## YAlN₂ (space group P3m1, no. 156), -3% uniaxial strain along [1-100]
r²SCAN results
atomic volume: 14.1 Å3/atom

## PdPtSn₂S₈ (space group P-1, no. 2)
rVV10 results
remark: doubtful: it relaxed to a cell whose proportions differ from the given one's by over 8%
atomic volume: 21.4 Å3/atom

## Tl₂SCl₆ (space group Fm-3m, no. 225)
r²SCAN results
atomic volume: 26.1 Å3/atom

## Mg₃Hf₂ZrIr₃Al₃ (space group Imm2, no. 44)
PBE0 results
atomic volume: 16.3 Å3/atom